Simulation summary

Al$_{5}$As$_{4}$Sb (I$\bar{4}$) by PBEsol+D3 → harmonic mean of the directional hole effective masses 0.224 m0
C$_{5}$H$_{5}$BrClN (Pca2$_{1}$), at 1.5 GPa by PBEsol+D3 (remark: doubtful) → harmonic mean of the directional hole effective masses 3.558 m0
Rb$_{2}$NiPbO$_{4}$ (rubidium nickel lead oxide) (P2/m) by r2SCAN meta-GGA (remark: doubtful) → harmonic mean of the directional hole effective masses 1.455 m0
Ca$_{2}$Cu$_{2}$ZnO$_{2}$S$_{2}$ (I4/mmm) by r2SCAN meta-GGA → harmonic mean of the directional hole effective masses 0.707 m0
C$_{10}$H$_{4}$N$_{2}$S$_{2}$ (P$\bar{1}$), at 4 GPa by DFT-LDA → harmonic mean of the directional hole effective masses 1.176 m0
PtGeS (Pca2$_{1}$) by DFT (PBEsol) → harmonic mean of the directional hole effective masses 0.372 m0, Voigt–Reuss–Hill shear modulus 84.55 GPa, Young's modulus E in the Hill approximation 214.6 GPa, isotropic Poisson ratio (VRH) 0.269, polycrystalline longitudinal sound velocity 5.200 km/s
Ca$_{3}$SeO$_{6}$ (R$\bar{3}$) by WC → harmonic mean of the directional hole effective masses 2.215 m0
LaSn$_{2}$TaO$_{6}$ (lanthanum tin tantalum oxide) (Fm$\bar{3}$m) by DFT-LDA → harmonic mean of the directional hole effective masses 0.437 m0
Sr$_{2}$AlNbO$_{6}$ (strontium aluminum niobate) (Fm$\bar{3}$m), +2.25% biaxial strain in the (111) plane, other dimensions held by HSE06 hybrid DFT (remark: doubtful: the result may have an error that comes from the set-up or the analysis) → harmonic mean of the directional hole effective masses 1.230 m0
Ag$_{2}$ZnSiSe$_{2}$Te$_{2}$ (C2), -2% uniaxial strain along [100] by DFT (PBEsol) (remark: doubtful: the gap is so narrow that the bands may be inverted) → harmonic mean of the directional hole effective masses 0.520 m0
C$_{4}$F$_{6}$ (R$\bar{3}$m) by HSE06+D3(BJ) (remark: doubtful) → harmonic mean of the directional hole effective masses 8.408 m0
KO$_{2}$I (C2/c) by r2SCAN meta-GGA (remark: doubtful) → harmonic mean of the directional hole effective masses 5.634 m0
Ca4Cd2As2BiSb (Cm) by r2SCAN meta-GGA → harmonic mean of the directional hole effective masses 0.369 m0
Ba$_{4}$SnF$_{10}$ (barium tin fluoride) (I4/m) by DFT (PBEsol) (remark: doubtful) → harmonic mean of the directional hole effective masses 4.959 m0
Cu$_{2}$Bi$_{2}$ZrO$_{4}$Se$_{2}$ (I4/mmm) by rev-vdW-DF2 → harmonic mean of the directional hole effective masses 0.670 m0
S (elemental sulfur) (Cmcm), at 6 GPa by rev-vdW-DF2 → harmonic mean of the directional hole effective masses 0.319 m0
SrCa$_{2}$TeN$_{4}$ (Pmn2$_{1}$) by vdW-DF2 (remark: doubtful) → harmonic mean of the directional hole effective masses 2.200 m0
Ag2ZnI4 (Aem2) by DFT (PBEsol) (remark: doubtful) → harmonic mean of the directional hole effective masses 0.800 m0
C$_{8}$H$_{2}$Cl$_{4}$O$_{4}$ (C2/m), at 6 GPa by r2SCAN+rVV10 → harmonic mean of the directional hole effective masses 2.561 m0
C2H12B2N2 (P21/c) by rVV10 → harmonic mean of the directional hole effective masses 1.988 m0
AuScSe$_{2}$ (gold scandium selenide) (P3m1) by r2SCAN meta-GGA → harmonic mean of the directional hole effective masses 0.330 m0
CO2-III (Cmce), at 6 GPa by PBEsol+D3 → harmonic mean of the directional hole effective masses 1.984 m0
Sc$_{2}$Se$_{3}$ (scandium sesquiselenide) (Pnma) by rev-vdW-DF2 (remark: doubtful: the gap is so narrow that the bands may be inverted) → harmonic mean of the directional hole effective masses 0.579 m0
ZrS$_{2}$ (zirconium disulphide) (P6$_{3}$mc), +1% biaxial strain in the (0001) plane by r2SCAN+D3(BJ) → harmonic mean of the directional hole effective masses 0.872 m0, elastic strain energy 2.219 meV/atom, half-trace of the in-plane stress tensor (compression negative) 1.597 GPa
YAgSSe (P2$_{1}$) by optB88-vdW → harmonic mean of the directional hole effective masses 0.564 m0
AsS$_{2}$ (C2/m) by r2SCAN+D3(BJ) → harmonic mean of the directional hole effective masses 0.411 m0
ZrTi2GeO8 (Cm), at 10 GPa by r2SCAN meta-GGA (remark: doubtful) → harmonic mean of the directional hole effective masses 4.051 m0
Te$_{2}$AsPCl$_{2}$ (Cm) by OFR2 → harmonic mean of the directional hole effective masses 0.671 m0
HgMgSeTe (P-4m2) by r2SCAN meta-GGA → harmonic mean of the directional hole effective masses 0.240 m0
Cs4RbAuO2Te (P4/mmm) by rSCAN (remark: doubtful) → harmonic mean of the directional hole effective masses 1.855 m0
BiNbO$_{4}$ (bismuth orthoniobate) (Cmc2$_{1}$), +2% uniaxial strain along [100], other dimensions held by DFT (PBEsol) → harmonic mean of the directional hole effective masses 1.419 m0, elastic strain energy 5.084 meV/atom, axial stress under uniaxial loading (tensile positive) 6.301 GPa
COTe (R3m), +2% uniaxial strain along [11-20] by optB88-vdW (remark: doubtful) → harmonic mean of the directional hole effective masses 1.505 m0